When the reaction O-VO(OiPr)2* + H2O + H2O → O-VO(OH)(OiPr)* + iPrOH + H2O (co-reactant's ligand exchange; following O-H* + VO(OiPr)3 → O-VO(OiPr)2* + iPrOH; the grafted V is bonded to one O of the surface) on OH-terminated α-cristobalite SiO2(101), 4.9 single SiOH/nm² (A = 1.63 nm² per surface cell) is calculated with transition-state theory on HSE06-D3(BJ)//r2SCAN+rVV10 (remark: r2SCAN+rVV10 missed its lab check on barriers; a higher saddle may lie on the way; the products lie above the transition state), the log10 of the rate constant of crossing the barrier in s⁻¹ (from the adsorbed state, 100 °C) is -0.2, the log10 of the rate constant of crossing the barrier in s⁻¹ (from the adsorbed state, 200 °C) is 2.2, the log10 of the rate constant of crossing the barrier in s⁻¹ (from the adsorbed state, 300 °C) is 3.8 and the log10 of the rate constant of crossing the barrier in s⁻¹ (from the adsorbed state, 400 °C) is 4.8.